With PBEsol ΔSCF on r2SCAN+rVV10 geometries, we obtain for a surface Mo atom (bonded to 2 O and 10 Mo, and to C of the adsorbate; 1.1 Å below the adsorbate-free surface's top heavy atom) beside intact adsorbed (benzene)(1,3-cyclohexadiene)ruthenium on (110) surface of molybdenum with a 2×1 superstructure of oxygen in threefold hollows at half-monolayer coverage (adsorption density 0.89 nm⁻²) (remark: its lab check passed, but had no case like this; partly dissociated, with a bond stretched by over 18%; at best metastable, as a reacted form is lower) an E_B(Mo 3d5/2) (E_F = 0, calibrated to one experimental line) of 228.31 eV and a ΔBE(Mo 3d5/2) vs. the substrate peak of 0.41 eV.